Relaxed structures from a DFT study of these cases:
- an Al dangling bond (backed by three N) with added F near the interface of Si3N4 on the polar faces of Al0.25Ga0.75N
- an Al dangling bond (backed by three N) near the interface of Si3N4 on the polar faces of Al0.25Ga0.75N

They can include metastable forms and reference structures, such as a clean host or a free molecule. Learned potentials proposed many of the starting structures, and made any amorphous part.

A periodic cell (Al20FGa55H21N146Si50, charge +3), relaxed in HSE06:
293
Lattice="11.4786 0 0 -0.4415 11.4701 0 -0.3003 -0.2072 23.7841" pbc="T T T"
H 7.301 10.37 0.005
N 10.197 1.214 0.472
N 0.005 6.633 0.486
N 9.178 4.406 0.659
N 6.111 5.021 0.711
N 6.993 1.992 0.795
N 3.839 2.718 0.802
N 0.739 3.535 0.819
N 5.248 8.098 0.835
N 2.123 8.919 0.804
N 10.556 9.696 0.809
N 4.305 11.086 0.762
N 8.269 7.376 0.884
N 1.633 0.434 0.988
N 7.474 10.448 0.996
Ga 8.75 2.497 1.213
Ga 1.72 7.087 1.183
Al 0.383 1.687 1.345
Al 4.915 6.328 1.33
Ga 10.085 7.884 1.277
Al 9.248 10.996 1.302
Ga 6.537 0.289 1.399
Ga 3.375 0.891 1.411
Ga 5.695 3.2 1.365
Ga 2.533 3.977 1.408
Ga 10.934 4.883 1.363
Ga 7.852 5.57 1.414
N 3.114 5.834 1.364
Al 0.819 10.207 1.398
Ga 6.993 8.671 1.513
Ga 3.901 9.353 1.465
N 8.793 2.517 3.237
Al 3.355 5.659 3.248
N 1.309 7.192 3.25
N 9.227 10.966 3.226
N 0.352 1.802 3.271
N 5.666 3.329 3.344
N 10.971 4.874 3.292
N 7.876 5.543 3.348
N 5.041 6.346 3.277
N 9.955 7.914 3.252
N 0.832 10.092 3.316
N 6.531 0.219 3.355
N 3.5 0.935 3.375
N 2.61 3.982 3.392
N 6.907 8.663 3.426
N 3.88 9.308 3.403
Ga 1.671 0.508 3.901
Ga 10.094 1.259 3.939
Ga 7.01 2.017 3.917
Ga 9.206 4.259 3.941
Ga 10.503 9.672 3.935
Ga 3.942 2.709 3.996
Ga 0.811 3.557 3.971
Al 6.177 5.031 3.961
Ga 8.231 7.372 3.964
Al 5.222 8.087 4
Ga 7.458 10.461 3.959
Ga 4.382 11.164 4.032
Ga 11.067 6.628 4.063
N 2.141 6.794 4.111
Al 2.183 9.158 4.114
N 6.121 5.031 5.849
N 1.693 0.473 5.882
N 10.092 1.232 5.888
N 6.988 1.962 5.892
N 3.914 2.731 5.934
N 0.785 3.563 5.922
N 9.268 4.292 5.89
N -0.091 6.569 5.941
N 8.311 7.365 5.903
N 5.173 8.114 5.882
N 2.167 8.906 5.93
N 10.528 9.658 5.882
N 7.421 10.464 5.911
N 4.38 11.114 5.978
F 3.029 5.811 6.21
Al 1.653 7.147 6.409
Al 6.556 0.219 6.55
Ga 8.759 2.494 6.532
Ga 7.921 5.55 6.516
Ga 6.992 8.677 6.527
Ga 3.464 0.918 6.59
Ga 0.356 1.718 6.578
Ga 5.688 3.244 6.57
Al 10.974 4.797 6.561
Ga 5.051 6.379 6.643
Ga 10.067 7.91 6.582
Al 3.913 9.372 6.576
Ga 0.79 10.187 6.603
Ga 9.201 10.928 6.562
Ga 2.518 3.773 6.664
N 1.725 7.088 8.31
N 6.537 0.213 8.441
N 10.998 4.784 8.432
N 7.829 5.547 8.435
N 3.929 9.321 8.435
N 3.426 0.992 8.532
N 0.419 1.698 8.53
N 8.759 2.5 8.459
N 5.634 3.279 8.505
N 2.613 3.981 8.53
N 4.849 6.312 8.512
N 10.099 7.913 8.493
N 6.942 8.624 8.453
N 0.84 10.19 8.539
N 9.21 10.913 8.499
Ga -0.035 6.603 9.038
Ga 10.084 1.23 9.138
Ga 6.99 1.989 9.125
Ga 9.202 4.303 9.061
Al 6.128 5.008 9.109
Ga 3.009 5.821 9.098
Ga 8.309 7.354 9.051
Al 5.231 8.105 9.089
Ga 2.15 8.845 9.123
Ga 7.429 10.412 9.117
Ga 4.318 11.129 9.106
Al 1.718 0.451 9.203
Al 3.92 2.734 9.164
Ga 0.821 3.502 9.195
Ga 10.55 9.698 9.236
N -0.01 6.635 10.948
N 8.342 7.372 10.941
N 5.215 8.079 10.947
N 3.913 2.751 11.036
N 9.198 4.308 10.967
N 6.134 4.986 10.976
N 2.967 5.834 11.028
N 4.267 11.04 11.026
N 1.686 0.444 11.104
N 10.07 1.288 11.065
N 7.043 1.974 11.076
N 2.18 8.794 11.075
N 7.433 10.406 11.063
N 0.819 3.486 11.156
N 10.555 9.75 11.226
Ga 6.469 0.162 11.622
Al 8.791 2.573 11.604
Ga 10.968 4.864 11.557
Ga 7.865 5.613 11.62
Ga 4.784 6.261 11.586
Ga 10.101 7.892 11.624
Ga 6.99 8.592 11.599
Al 3.925 9.258 11.636
Ga 3.471 0.952 11.749
Al 0.352 1.692 11.684
Ga 5.678 3.214 11.681
Al 1.672 7.063 11.693
Ga 2.611 4.049 11.81
Ga 9.13 11.025 11.8
Ga 0.944 10.104 11.893
H 3.671 1.097 13.318
H 0.226 1.473 13.253
N 6.104 0.025 13.445
N 8.949 2.94 13.401
N 10.802 5.191 13.469
N 8.082 5.759 13.518
N 5.012 6.095 13.468
N 9.994 7.802 13.505
N 6.983 8.266 13.469
N 1.395 7.146 13.554
N 4.059 8.681 13.568
N 2.959 4.274 13.67
N 9.033 -0.006 13.817
N 5.585 3.13 13.754
N 1.577 9.822 13.814
H -0.013 4.525 13.896
H 6.553 3.388 13.974
Si 9.158 4.558 13.956
Si 8.4 7.402 14.026
H 4.263 9.61 13.968
Si -0.211 6.832 14.129
Si 5.491 7.605 14.059
Si 4.558 4.645 14.236
H 0.459 2.637 14.324
Si 2.385 8.335 14.327
H 9.33 10.975 14.377
Si 5.633 1.349 14.489
Si 6.968 11.185 14.504
Si 8.855 1.722 14.588
N 0.563 3.385 15.017
Si 2.182 3.897 15.137
Si 0.906 10.601 15.112
N 7.281 1.379 15.173
N 1.538 0.802 15.382
N 10.681 10.648 15.531
N 9.214 4.308 15.618
N 3.381 2.74 15.717
N 8.469 7.849 15.724
N 4.671 0.471 15.782
N 10.114 1.833 15.78
N 5.692 7.644 15.765
N 6.592 10.169 15.794
N -0.38 6.783 15.875
Si 10.63 3.453 16.041
N 4.711 4.833 15.962
N 2.812 8.041 16.014
Si -0.083 0.803 16.14
Si 3.034 1.177 16.148
H 9.049 5.096 16.228
N 1.953 5.248 16.26
Si 7.038 8.581 16.296
N 1.289 10.018 16.747
Si 9.812 7.578 16.753
Si 4.376 7.926 16.754
Si 5.274 10.857 16.781
H 6.425 2.056 16.935
Si 4.542 3.341 16.854
Si 0.499 5.745 17.009
Si 3.444 5.391 17.062
Si -0.36 10.19 17.148
Si 2.515 9.162 17.445
N 4.247 9.571 17.387
N 11.081 4.211 17.482
N 5.697 2.355 17.59
H 6.811 6.041 17.692
N 2.596 1.351 17.794
N 10.309 8.907 17.795
N -0.136 0.304 17.863
N 9.407 6.426 17.945
N 6.854 0.111 18.034
N 4.053 6.701 17.96
N 7.085 8.761 18.01
N 3.504 4.005 18.075
H 2.019 0.621 18.182
N 0.609 6.739 18.446
H 8.775 2.14 18.483
Si 7.934 5.988 18.643
Si 7.376 10.351 18.73
Si 2.668 2.729 18.791
Si 10.074 3.886 18.912
Si 5.922 1.264 19.003
N 9.655 2.205 18.987
N 8.364 4.425 19.194
Si 10.57 6.513 19.224
N 2.115 8.845 19.187
Si 10.365 0.676 19.264
N 8.98 10.664 19.361
Si 10.115 9.294 19.488
Si 6.499 8.119 19.561
Si 4.276 6.28 19.669
N 4.985 -0.071 19.814
N 1.294 3.029 19.824
Si 1.612 7.265 19.775
N 3.786 2.3 20.002
N 5.432 4.907 20.041
N 10.938 4.982 19.951
N 2.568 5.86 20.138
N 7.493 6.854 20.097
N 4.895 7.922 20.128
N 6.387 2.474 20.224
N 9.9 7.77 20.175
N 6.64 9.746 20.171
Si 7.107 4.038 20.265
N 2.14 0.31 20.362
Si 1.718 10.056 20.421
Si 1.142 4.661 20.452
N -0.023 9.879 20.455
Si 3.772 0.73 20.638
Si 4.89 3.364 20.591
Si 4.786 9.729 20.643
Si 1.13 1.593 20.891
N 10.992 0.931 20.997
H -0.381 10.693 20.965
Si 8.679 7.373 21.301
H 0.161 8.231 21.348
N 0.7 7.365 21.403
N 3.14 9.874 21.529
Si 7.266 10.077 21.759
N 8.378 0.265 22.02
N 7.354 4.302 22.012
N 0.793 4.835 22.191
N 9.525 6.018 22.197
N 8.195 8.726 22.193
H 7.564 0.828 22.283
N 4.072 0.934 22.325
Si 9.814 1.247 22.339
N 4.5 3.652 22.258
N 5.537 10.134 22.263
N 1.661 2.289 22.395
N 10.11 3.031 22.373
H 5.463 6.145 22.386
Si -0.201 6.229 22.418
Si 8.956 4.397 22.656
Si 5.784 4.74 22.725
Si 3.423 2.405 22.85
Si 4.056 10.823 22.78
Si 0.357 3.344 22.859
H 5.005 8.029 23.607
H 1.899 8.766 23.566
H 10.203 9.48 23.569
H 7.9 7.341 23.657

A periodic cell (Al20FGa55H21N146Si50, charge +3, net moment 2 μB), relaxed in HSE06:
293
Lattice="11.4786 0 0 -0.4415 11.4701 0 -0.3003 -0.2072 23.7841" pbc="T T T"
H 7.348 10.364 0.013
N -0.015 6.607 0.418
N 10.207 1.196 0.475
N 9.172 4.394 0.657
N 6.11 5.017 0.719
N 6.996 1.987 0.791
N 3.838 2.711 0.806
N 0.742 3.518 0.815
N 2.162 8.923 0.765
N 10.586 9.677 0.834
N 4.317 11.087 0.768
Ga 1.748 7.069 0.935
N 8.294 7.368 0.896
N 5.264 8.089 0.851
N 1.648 0.409 1
N 7.495 10.44 1.007
Ga 8.753 2.482 1.216
Al 0.398 1.665 1.347
N 3.109 5.829 1.309
Al 4.909 6.32 1.342
Ga 10.116 7.864 1.289
Al 9.273 10.977 1.318
Ga 6.551 0.283 1.403
Ga 3.384 0.887 1.425
Ga 5.697 3.193 1.369
Ga 2.535 3.976 1.405
Ga 10.933 4.861 1.352
Ga 7.853 5.564 1.416
Al 0.853 10.18 1.434
Ga 7.013 8.661 1.519
Ga 3.927 9.356 1.488
N 1.188 7.109 2.951
N 8.792 2.494 3.24
Al 3.252 5.736 3.235
N 9.256 10.941 3.239
N 0.366 1.773 3.274
N 5.666 3.333 3.346
N 10.932 4.8 3.283
N 4.979 6.355 3.295
N 10.005 7.876 3.273
N 6.558 0.225 3.36
N 3.511 0.961 3.386
N 2.587 4.027 3.39
N 7.856 5.54 3.352
N 6.939 8.65 3.433
N 3.951 9.376 3.418
N 0.891 10.063 3.353
N 2.175 7.199 3.75
Ga 1.693 0.478 3.908
Ga 10.105 1.243 3.941
Ga 7.011 2.019 3.92
Ga 9.178 4.237 3.942
Ga 10.551 9.651 3.945
Ga 3.93 2.745 3.988
Ga 0.804 3.529 3.962
Al 6.144 5.045 3.957
Ga 11.108 6.534 4.032
Ga 8.261 7.359 3.969
Al 5.239 8.106 4.001
Ga 7.477 10.457 3.963
Ga 4.402 11.195 4.039
Al 2.261 9.089 4.136
N 6.112 5.048 5.85
N 1.704 0.484 5.892
N 10.097 1.235 5.893
N 6.991 1.976 5.898
N 3.911 2.76 5.931
N 0.781 3.56 5.918
N 9.271 4.303 5.893
N -0.03 6.571 5.918
N 8.33 7.366 5.909
N 5.189 8.136 5.887
N 10.547 9.661 5.893
N 7.432 10.472 5.917
N 2.187 8.917 5.98
N 4.391 11.138 5.99
F 2.927 5.945 6.092
Ga 8.765 2.5 6.534
Ga 7.92 5.556 6.516
Al 1.636 7.213 6.544
Ga 7.009 8.685 6.529
Al 6.567 0.232 6.554
Ga 3.471 0.937 6.591
Ga 0.361 1.719 6.581
Ga 5.688 3.258 6.568
Al 10.985 4.803 6.558
Ga 5.048 6.404 6.635
Ga 10.088 7.909 6.569
Al 3.931 9.395 6.593
Ga 0.81 10.201 6.61
Ga 9.214 10.929 6.564
Ga 2.507 3.785 6.656
N 6.545 0.223 8.447
N 11 4.797 8.431
N 7.829 5.555 8.436
N 1.72 7.108 8.388
N 3.43 1.008 8.537
N 0.422 1.71 8.535
N 8.764 2.507 8.462
N 5.636 3.29 8.505
N 2.614 4.003 8.52
N 4.841 6.323 8.504
N 10.107 7.916 8.487
N 6.948 8.631 8.456
N 3.938 9.336 8.452
N 9.217 10.918 8.503
N 0.845 10.204 8.552
Ga 8.315 7.362 9.05
Ga 10.088 1.236 9.141
Ga 6.994 2 9.126
Ga 9.202 4.31 9.06
Al 6.127 5.019 9.106
Ga 3.015 5.829 9.119
Ga -0.048 6.607 9.069
Al 5.236 8.116 9.094
Ga 7.435 10.419 9.12
Ga 4.325 11.147 9.111
Al 1.722 0.464 9.209
Al 3.922 2.748 9.161
Ga 0.821 3.514 9.195
Ga 2.16 8.877 9.157
Ga 10.557 9.705 9.239
N 8.345 7.379 10.942
N 3.912 2.763 11.034
N 9.2 4.314 10.967
N 6.134 4.996 10.973
N 2.969 5.84 11.042
N -0.014 6.64 10.969
N 5.216 8.085 10.952
N 4.268 11.05 11.031
N 1.689 0.454 11.112
N 10.071 1.294 11.068
N 7.044 1.982 11.078
N 2.184 8.806 11.098
N 7.435 10.411 11.066
N 0.82 3.494 11.156
N 10.558 9.756 11.232
Ga 6.472 0.169 11.623
Al 8.792 2.579 11.605
Ga 10.966 4.866 11.568
Ga 7.867 5.62 11.619
Ga 4.787 6.267 11.593
Ga 10.1 7.901 11.635
Ga 6.992 8.598 11.602
Al 3.931 9.268 11.649
Al 0.352 1.7 11.686
Ga 5.678 3.223 11.681
Al 1.672 7.071 11.704
Ga 3.474 0.963 11.75
Ga 2.61 4.055 11.816
Ga 9.131 11.03 11.803
Ga 0.945 10.115 11.906
H 3.683 1.112 13.321
H 0.225 1.482 13.255
N 6.101 0.022 13.444
N 8.947 2.941 13.403
N 10.798 5.191 13.477
N 8.08 5.76 13.518
N 5.011 6.095 13.474
N 9.991 7.805 13.513
N 6.98 8.266 13.472
N 1.392 7.148 13.562
N 4.058 8.683 13.576
N 2.956 4.274 13.675
N 9.029 -0.005 13.819
N 5.582 3.132 13.753
N 1.575 9.823 13.823
H -0.018 4.525 13.906
H 6.55 3.388 13.977
Si 9.154 4.558 13.96
Si 8.397 7.402 14.03
H 4.263 9.61 13.982
Si -0.214 6.832 14.134
Si 5.489 7.605 14.064
Si 4.555 4.644 14.24
H 0.454 2.635 14.326
Si 2.382 8.336 14.334
H 9.326 10.975 14.38
Si 5.625 1.346 14.486
Si 6.963 11.185 14.506
Si 8.849 1.722 14.589
N 0.557 3.383 15.019
Si 2.176 3.893 15.14
Si 0.899 10.597 15.12
N 7.274 1.379 15.173
N 1.53 0.798 15.386
N 10.674 10.643 15.537
N 9.207 4.305 15.621
N 3.375 2.734 15.716
N 8.464 7.848 15.727
N 4.665 0.465 15.78
N 10.108 1.829 15.783
N 5.688 7.641 15.769
N 6.586 10.167 15.795
N -0.386 6.779 15.878
Si 10.623 3.448 16.043
N 4.706 4.827 15.965
N 2.806 8.037 16.019
Si -0.091 0.798 16.145
Si 3.029 1.171 16.148
H 9.044 5.092 16.233
N 1.947 5.244 16.262
Si 7.033 8.58 16.297
Si 9.806 7.574 16.756
Si 4.371 7.922 16.758
N 1.283 10.013 16.754
Si 5.268 10.853 16.782
H 6.418 2.049 16.937
Si 4.536 3.335 16.855
Si 0.491 5.739 17.01
Si 3.438 5.385 17.065
Si -0.368 10.185 17.155
Si 2.509 9.157 17.45
N 4.241 9.567 17.389
N 11.074 4.205 17.484
N 5.689 2.347 17.591
H 6.806 6.026 17.678
N 2.595 1.34 17.794
N 10.302 8.901 17.8
N -0.143 0.299 17.869
N 9.398 6.418 17.944
N 6.846 0.106 18.037
N 4.049 6.694 17.961
N 7.077 8.758 18.01
N 3.496 3.997 18.074
H 2.021 0.608 18.183
N 0.599 6.734 18.444
H 8.761 2.133 18.497
Si 7.922 5.978 18.636
Si 7.367 10.347 18.734
Si 2.663 2.718 18.79
Si 10.064 3.879 18.913
Si 5.911 1.256 19.005
N 9.647 2.198 18.991
N 8.355 4.417 19.196
Si 10.56 6.507 19.222
N 2.108 8.836 19.191
Si 10.357 0.669 19.269
N 8.973 10.657 19.365
Si 10.105 9.285 19.495
Si 6.485 8.114 19.556
Si 4.269 6.271 19.67
N 4.976 -0.082 19.817
N 1.286 3.014 19.82
Si 1.603 7.254 19.771
N 10.933 4.976 19.947
N 3.779 2.291 20.002
N 5.421 4.897 20.04
N 2.56 5.849 20.133
N 7.474 6.844 20.085
N 4.884 7.915 20.129
N 6.378 2.465 20.224
N 9.883 7.76 20.176
N 6.631 9.738 20.172
Si 7.095 4.03 20.266
N 2.134 0.299 20.361
Si 1.138 4.646 20.444
Si 1.711 10.046 20.426
N -0.031 9.865 20.463
Si 3.764 0.721 20.641
Si 4.881 3.356 20.596
Si 4.776 9.72 20.649
Si 1.125 1.58 20.89
N 10.987 0.918 20.998
H -0.387 10.68 20.972
Si 8.654 7.356 21.293
H 0.156 8.217 21.35
N 0.683 7.343 21.393
N 3.13 9.865 21.537
Si 7.254 10.062 21.762
N 8.373 0.247 22.027
N 7.334 4.285 22.014
N 0.78 4.817 22.177
N 9.489 5.988 22.165
N 8.175 8.704 22.194
H 7.561 0.812 22.294
N 4.067 0.926 22.326
Si 9.81 1.229 22.346
N 4.488 3.644 22.261
N 5.529 10.123 22.265
N 1.656 2.275 22.394
N 10.099 3.014 22.375
H 5.452 6.136 22.39
Si -0.244 6.196 22.373
Si 8.936 4.375 22.654
Si 5.771 4.732 22.733
Si 4.055 10.818 22.787
Si 3.417 2.395 22.855
Si 0.35 3.328 22.856
H 1.971 8.882 23.542
H 5.017 8.021 23.623
H 10.259 9.469 23.594
H 7.93 7.339 23.668

A periodic cell (Al20Ga55H21N146Si50), relaxed in r2SCAN:
292
Lattice="11.4786 0 0 -0.4415 11.4701 0 -0.3003 -0.2072 23.7841" pbc="T T T"
H 7.28 10.292 0.018
N 10.193 1.202 0.477
N 0.028 6.638 0.539
N 9.179 4.402 0.67
N 6.101 5.007 0.729
N 6.996 1.967 0.764
N 3.85 2.703 0.803
N 0.741 3.52 0.822
N 2.102 8.91 0.845
N 10.553 9.693 0.824
N 4.299 11.071 0.766
N 1.631 0.434 0.928
N 8.267 7.368 0.905
N 5.227 8.056 0.859
N 7.462 10.412 1.004
Ga 8.742 2.49 1.246
Ga 10.09 7.879 1.327
Al 9.236 10.975 1.325
Ga 6.534 0.269 1.422
Ga 3.359 0.878 1.438
Al 0.392 1.679 1.369
Ga 5.703 3.174 1.395
Ga 2.546 3.972 1.448
Ga 10.947 4.874 1.404
Ga 7.847 5.563 1.446
N 3.073 5.817 1.43
Al 4.864 6.288 1.412
Ga 1.699 7.112 1.433
Al 0.821 10.218 1.437
Ga 3.885 9.33 1.499
Ga 6.962 8.634 1.563
N 8.796 2.509 3.247
N 9.207 10.956 3.237
N 0.356 1.793 3.279
N 5.689 3.295 3.348
N 10.984 4.848 3.309
N 5.019 6.29 3.295
N 9.991 7.894 3.277
N 0.834 10.151 3.338
N 6.52 0.195 3.365
N 3.503 0.912 3.378
N 2.625 3.896 3.371
N 7.878 5.527 3.363
Al 3.251 5.656 3.411
N 1.415 7.35 3.392
N 3.87 9.29 3.414
N 6.884 8.62 3.463
Ga 1.675 0.488 3.942
Ga 7.016 1.989 3.939
Ga 10.53 9.674 3.939
Ga 10.106 1.25 3.954
Ga 3.954 2.677 4.016
Ga 0.844 3.55 4.005
Ga 9.229 4.266 3.962
Al 6.169 5.013 3.985
Ga -0.223 6.631 4.022
Ga 8.263 7.355 3.985
Al 5.156 8.024 4.045
Ga 7.441 10.426 3.981
Ga 4.348 11.109 4.042
Al 2.111 8.933 4.064
N 2.341 6.698 4.53
N 1.688 0.52 5.907
N 10.118 1.253 5.905
N 7.009 1.941 5.905
N 3.929 2.736 5.943
N 0.848 3.627 5.944
N 9.268 4.3 5.908
N 6.127 5.017 5.861
N -0.129 6.597 5.949
N 8.294 7.368 5.917
N 5.118 8.063 5.919
N 2.113 8.992 5.948
N 10.511 9.681 5.888
N 7.404 10.441 5.93
N 4.373 11.121 5.991
Al 1.684 7.155 6.285
Al 6.545 0.206 6.543
Ga 8.772 2.506 6.525
Ga 5.696 3.242 6.546
Ga 2.704 4.177 6.54
Al 10.995 4.831 6.537
Ga 7.875 5.56 6.509
Ga 4.65 6.19 6.531
Ga 6.918 8.619 6.513
Al 3.867 9.364 6.546
Ga 9.193 10.938 6.55
Ga 3.456 0.967 6.583
Ga 0.411 1.806 6.575
Ga 10.061 7.914 6.552
Ga 0.79 10.22 6.584
N 1.741 7.087 8.265
N 6.534 0.217 8.445
N 10.996 4.797 8.426
N 7.833 5.555 8.441
N 3.924 9.332 8.429
N 3.425 1.001 8.542
N 0.421 1.716 8.542
N 8.761 2.508 8.465
N 5.642 3.279 8.502
N 2.625 4.001 8.514
N 4.839 6.307 8.505
N 10.098 7.928 8.487
N 6.939 8.627 8.456
N 0.831 10.213 8.55
N 9.204 10.928 8.5
Ga 9.207 4.318 9.037
Ga -0.019 6.619 8.988
Ga 8.311 7.362 9.024
Al 5.219 8.082 9.031
Ga 10.093 1.245 9.117
Ga 6.988 1.996 9.104
Al 3.908 2.756 9.117
Ga 0.855 3.53 9.137
Al 6.114 5.03 9.061
Ga 3.019 5.824 9.075
Ga 2.143 8.846 9.071
Ga 7.424 10.408 9.087
Ga 4.308 11.133 9.078
Al 1.72 0.468 9.19
Ga 10.549 9.707 9.203
N -0.008 6.652 10.925
N 8.344 7.382 10.931
N 5.214 8.088 10.92
N 3.911 2.765 11.017
N 9.199 4.316 10.959
N 6.135 4.998 10.954
N 2.962 5.851 11.032
N 7.434 10.411 11.049
N 4.263 11.05 11.018
N 1.694 0.465 11.117
N 10.074 1.299 11.062
N 7.046 1.978 11.074
N 0.821 3.502 11.14
N 2.175 8.804 11.058
N 10.557 9.761 11.218
Ga 10.973 4.878 11.515
Ga 4.783 6.273 11.548
Ga 6.469 0.163 11.593
Al 8.792 2.581 11.585
Ga 5.679 3.23 11.639
Ga 7.863 5.621 11.588
Ga 10.104 7.902 11.595
Ga 6.984 8.598 11.566
Al 3.924 9.264 11.595
Ga 3.486 0.974 11.723
Al 0.354 1.717 11.666
Al 1.671 7.076 11.668
Ga 2.607 4.066 11.777
Ga 9.132 11.029 11.761
Ga 0.946 10.117 11.858
H 0.221 1.521 13.243
H 3.776 1.138 13.308
N 6.096 -0.004 13.423
N 8.945 2.946 13.392
N 10.798 5.205 13.448
N 8.077 5.771 13.504
N 5.007 6.11 13.451
N 1.397 7.152 13.543
N 9.997 7.817 13.492
N 6.982 8.283 13.454
N 4.058 8.691 13.553
N 5.58 3.143 13.731
N 2.957 4.274 13.656
N 9.022 -0.002 13.807
N 1.579 9.831 13.811
H -0.009 4.537 13.859
Si 9.153 4.567 13.934
H 4.263 9.628 13.939
H 6.552 3.39 13.954
Si 8.399 7.415 14.003
Si 5.49 7.617 14.038
Si -0.209 6.842 14.112
Si 4.56 4.656 14.207
H 0.442 2.652 14.289
Si 2.387 8.343 14.31
Si 5.59 1.335 14.434
H 9.322 10.972 14.355
Si 6.957 11.183 14.486
Si 8.834 1.722 14.569
N 0.553 3.387 15.003
N 7.253 1.383 15.143
Si 2.175 3.895 15.114
Si 0.897 10.602 15.103
N 1.524 0.804 15.373
N 10.671 10.644 15.531
N 9.21 4.324 15.604
N 3.371 2.734 15.707
N 8.47 7.856 15.713
N 4.655 0.455 15.77
N 10.092 1.836 15.775
N 5.691 7.65 15.753
N 6.591 10.173 15.788
N 4.713 4.833 15.943
N -0.376 6.792 15.868
Si 10.62 3.456 16.026
N 2.809 8.043 16.004
Si -0.101 0.806 16.132
Si 3.022 1.173 16.14
H 9.054 5.12 16.208
N 1.954 5.25 16.244
Si 7.039 8.584 16.29
Si 9.811 7.583 16.746
Si 4.373 7.925 16.743
N 1.288 10.022 16.748
Si 4.542 3.341 16.833
Si 5.269 10.858 16.772
H 6.423 2.058 16.91
Si 3.448 5.39 17.047
Si 0.505 5.749 17.001
Si -0.363 10.196 17.149
Si 2.512 9.162 17.445
N 4.248 9.57 17.387
N 11.08 4.206 17.47
N 5.701 2.36 17.574
H 6.818 6.041 17.687
N 2.59 1.349 17.788
N 10.307 8.912 17.795
N -0.144 0.312 17.861
N 9.407 6.432 17.941
N 4.056 6.698 17.949
N 6.863 0.115 18.026
N 7.09 8.761 18.006
N 3.498 4.002 18.053
H 2.024 0.615 18.187
N 0.613 6.738 18.445
H 8.773 2.132 18.467
Si 7.935 5.988 18.642
Si 7.378 10.354 18.731
Si 2.668 2.731 18.785
Si 10.072 3.88 18.906
Si 5.927 1.269 18.996
N 9.647 2.2 18.983
N 8.363 4.422 19.186
Si 10.573 6.507 19.224
N 2.111 8.844 19.186
Si 10.364 0.678 19.275
N 8.982 10.664 19.364
Si 10.116 9.291 19.496
Si 6.508 8.12 19.568
Si 4.281 6.276 19.666
N 4.983 -0.069 19.798
N 1.295 3.026 19.819
Si 1.612 7.265 19.791
N 10.935 4.974 19.94
N 3.802 2.302 19.979
N 5.435 4.901 20.01
N 2.573 5.858 20.136
N 7.505 6.856 20.099
N 4.9 7.918 20.122
N 6.397 2.471 20.219
N 9.909 7.765 20.174
N 6.644 9.749 20.17
Si 7.119 4.032 20.276
N 2.144 0.313 20.36
Si 1.721 10.058 20.43
Si 1.133 4.653 20.468
N -0.023 9.882 20.456
Si 3.779 0.737 20.635
Si 4.894 3.369 20.591
Si 4.787 9.732 20.649
Si 1.129 1.59 20.901
N 10.99 0.93 20.998
H -0.383 10.695 20.971
Si 8.699 7.37 21.319
N 0.713 7.368 21.422
H 0.174 8.234 21.378
N 3.141 9.868 21.525
Si 7.264 10.088 21.769
N 8.371 0.276 22.019
N 7.363 4.306 22.016
N 0.795 4.835 22.196
N 9.551 6.024 22.215
N 8.208 8.74 22.175
N 4.084 0.932 22.314
N 4.505 3.651 22.251
N 5.533 10.138 22.257
H 7.573 0.812 22.383
Si 9.811 1.248 22.374
N 1.674 2.295 22.385
N 10.118 3.033 22.37
H 5.484 6.128 22.379
Si -0.164 6.245 22.497
Si 8.967 4.398 22.681
Si 5.788 4.732 22.764
Si 4.051 10.818 22.802
Si 3.434 2.398 22.869
Si 0.37 3.344 22.882
H 4.981 7.963 23.628
H 1.859 8.686 23.607
H 10.213 9.472 23.583
H 7.894 7.325 23.679
